Calculated properties

## Al(111) (clean surface), O atom (bonded to H and C, and to Al of the surface) of intact adsorbed EtOH, adsorbate coverage of 0.91 per nm²
RPBE ΔSCF on r2SCAN+rVV10 geometries results
remark: its lab check passed, but had no case like this
Fermi-referenced O 1s XPS binding energy calibrated to a single measured peak: 534.04 eV

## hydroxylated monoclinic ZrO2(-111), with 4.5 bridging OH per nm², surface O atom (bonded to H and Zr, and to Zr of the adsorbate; 0.2 Å above the adsorbate-free surface's top heavy atom) beside the adsorbed product of the step (O)2Zr(NMe2)2* + H2O → (O)2Zr(NMe2)(OH)* + HNMe2 (earlier: Zr(NMe2)4 binds at O-H and loses NMe2 as HNMe2, then the grafted group loses NMe2 as HNMe2 to another O-H), coverage 0.75 per nm²
PBEsol ΔSCF on r2SCAN+rVV10 geometries results
remark: its lab check passed, but had no case like this; the product may have lower forms
O 1s core-electron binding energy (CEBE) from the adsorbate-free substrate's vacuum level on a scale anchored to one measured line: 536.15 eV
XPS chemical shift of O 1s from the substrate component: 1.32 eV